## a-InGaZnO4 (cooling rate 270 K/ps), O atom (bonded to 1 In and 3 Ga at 1.92 to 2.54 Å), defect-free quenched configuration #4
r2SCAN results
remark: such values missed their lab check; a learned potential made the glass
¹⁷O quadrupolar coupling constant C_Q: 2.34 MHz
asymmetry parameter η of the electric field gradient tensor: 0.20